- MgIr₂CoC in P4/mmm: r2SCAN enthalpy of formation -0.09 eV per atom
- Ag₃In₄ in C2/m: LDA (remark: doubtful: it includes the strain energy of another functional's geometry) enthalpy of formation 0.02 eV per atom
- SnGeSeTe in R3m: r2SCAN enthalpy of formation -0.21 eV per atom
- Pd₅Ni₂Sb in I4/mmm: HSE06 (remark: doubtful: it includes the strain energy of another functional's geometry) enthalpy of formation -0.38 eV per atom
- ZnPo in F-43m: r2SCAN enthalpy of formation -0.31 eV per atom
- Mo5V3 in Cmmm: LDA (remark: doubtful: it includes the strain energy of another functional's geometry) enthalpy of formation -0.11 eV per atom
- KInBr₃ in R3: r2SCAN enthalpy of formation -1.46 eV per atom
- La2Rh3Ag in R-3m: PET-MAD-S 1.6 (machine-learned potential) enthalpy of formation -0.55 eV per atom
- Ga₃AlBSb₅ in R3m: PET-OMat-S (machine-learned potential) enthalpy of formation 0.07 eV per atom
- Hf₃Ru in Pm3̄n: PET-MAD-S 1.6 (machine-learned potential) enthalpy of formation -0.18 eV per atom
- Mg₂GaVO₆ in R3: RPA@r²SCAN (remark: doubtful: it includes the strain energy of another functional's geometry) enthalpy of formation -2.56 eV per atom
- ordered In₀.₂₅Al₀.₇₅As₀.₂₅Sb₀.₇₅ in Pmm2: PBEsol enthalpy of formation -0.14 eV per atom
- Ti3Fe4In in P4/mmm: mBEEF (remark: doubtful: it includes the strain energy of another functional's geometry) enthalpy of formation -0.24 eV per atom
- ZnAl₂SnO₆ in R3, R3 ordering, 77% unlike pairs: SevenNet-l3i5 (machine-learned potential) enthalpy of formation -2.22 eV per atom
- In₄HgS₃ in P2/c: vdW-DF-cx (remark: doubtful: it includes the strain energy of another functional's geometry) enthalpy of formation -0.47 eV per atom
- C8H6CrO4 in P-1: rVV10 enthalpy of formation -0.43 eV per atom
- HfZr₂Pt₄Bi₄ in Aem2: PBEsol enthalpy of formation -0.65 eV per atom
- KLi2LaBr6 in R3: PBEsol enthalpy of formation -1.87 eV per atom
- BaSrAgSb in F4̄3m: PET-MAD-S 1.6 (machine-learned potential) enthalpy of formation -0.83 eV per atom
- Ba₂CdBr₆ in P3̄1m: revTPSS (remark: doubtful: it includes the strain energy of another functional's geometry) enthalpy of formation -1.82 eV per atom
- Ag₂ScInS₄ in P222₁: optPBE-vdW (remark: doubtful: it includes the strain energy of another functional's geometry) enthalpy of formation -0.88 eV per atom
- Fe2Ir4Ni3 in C2/m: PET-OMat-S (machine-learned potential) (remark: not the ground state) enthalpy of formation -0.04 eV per atom
- La₂CoPtC in P4/mmm: HSE06 enthalpy of formation -0.46 eV per atom
- K6Na6BiAs3 in Cm: PET-MAD-S 1.6 (machine-learned potential) enthalpy of formation -0.52 eV per atom